Calculations on NaYF4 (sodium yttrium fluoride) in P4/mmm, No. 123 with r2SCAN yield a magnetization M of 0.00 μB per atom.
With PBEsol, we obtain for Ta2TcRhAs2 in P2_1/m, No. 11 an average volume per atom of 15.2 Å3/atom.
Calculations on LaPtGe in I4_1md, No. 109 with PBE yield an average volume per atom of 23.4 Å3/atom.
With DD-r2SCANH with spin-orbit coupling, we obtain for CuTcO4 in P-43m, No. 215 a calculated energy band gap of 2.31 eV.
With PBEsol, we obtain for SiC: 4H-SiC with 1 C, 2 N and 1 P added, and 3 Si removed, structure 1312c9 a ΔE vs. initial structure of -12.68 eV.
Calculations on CaAuSb(10-12) surface in P6_3/mmc, No. 194 with PBE yield a γ_surf of 0.47 J m⁻².
With r2SCAN, we obtain for Na3B2H6(BH4) in Pm a calculated minimum vertical gap between the valence and conduction bands of 5.41 eV.
With r2SCAN, we obtain for NbAsSe2(0001) surface in R-3m, No. 166 a γ_surf of 0.04 J m⁻².